Calculated properties

Ge1 Li1 O4 Rh1 [Imma]; r2SCAN; B0 147 GPa
iron platinum tantalum oxide (FePt2TaO8) [Immm]; r²SCAN+U; calculated bandgap 0.65 eV
molybdenum rhenium boride (MoRe4B3) [Cmcm]; r2SCAN; net spin moment 0.00 μ_B/atom
Hg1 O32 Ta1 W5 Y9 [P2]; PBEsol; net spin moment 0.00 μ_B/atom
intermetallic ScZrTc4 [F-43m], spin-orbit: if heavy; anisotropic Eliashberg theory in r²SCAN; superconducting transition temperature from anisotropic Eliashberg theory in r2SCAN, including any correction for spin-orbit coupling 20.3 K
Ba2Zn [I4/mmm]; rev-vdW-DF2; net spin moment 0.00 μ_B/atom
lithium indium fluoride (LiInF2) [I4/mcm]; r²SCAN+rVV10; calculated bandgap 0.85 eV
copper nickel vanadium oxide (Cu2NiV2O8) [P2_1/c]; r2SCAN; ρ_calc 4.91 g/cm^3; decomposition energy ΔEd (compound minus competing phases) 20 meV/atom; energy of cohesion 5.21 eV/atom
Br4 Ca3 Mg1 Se1 Te1 [R3m]; HSE06+D3; calculated bandgap 3.12 eV
TlAlSe3 [Cc]; r²SCAN+rVV10; net spin moment 0.00 μ_B/atom
intermetallic Ni3InGa2 [P6/mmm]; phonons alone in r²SCAN, at 300 K; electronic mean free path ℓ at T = 300 K calculated with r²SCAN 12.7 nm
titania [C2/m]; HSE06; calculated bandgap 4.48 eV [expt.: TiO2 (phase not stated): band gap = 3.2 eV (pure)]
rutile-type vanadium(II) fluoride, temperature: 300; r²SCAN+U (remark: without scattering by spins); lattice thermal conductivity along the most conductive direction at 300 K (BTE, r2SCAN+U) 18.89 W/(m K); average lattice thermal conductivity of the isotopically pure crystal at 300 K (BTE, r2SCAN+U) 13.79 W/(m K); κL along a at 300 K (BTE, r2SCAN+U) 11.23 W/(m K); lattice contribution to the thermal conductivity along b at 300 K (Peierls–Boltzmann equation, r2SCAN with a Hubbard U correction) 11.23 W/(m K); r²SCAN+U Boltzmann transport lattice thermal conductivity κ_lat along [001] at 300 K 18.89 W/(m K)
copper gold tantalum selenide (Cu3Au3Ta2Se8) [R3m], temperature: 600, bands: hse06, carriers: holes, doping: 19; r²SCAN's bands fitted to HSE06's (with spin-orbit coupling); HSE06+SOC band gap of the bands used 1.77 eV
Ba3 N1 Te1 [P6_3/mmc]; r²SCAN+rVV10, for the best-conducting or the mean polarisation (remark: above a zero of ε1 at 1.31 eV that is too damped to count); lowest plasmon energy for the most conductive or the average polarisation 9.75 eV
Mn1 O8 P1 Tb2 (310) surface [I-4m2]; r²SCAN+rVV10; surface energy σ 1.03 J/m²